Computed values

[ωB97M-V//ωB97X-D3(BJ)] ion-pair production in the gas phase (e + NiHI → NiI⁺ + H⁻ + e) (remark: not checked against measurements; a ground state's spin is unsure): E_th (thermochemical, 0 K) = 9.95 eV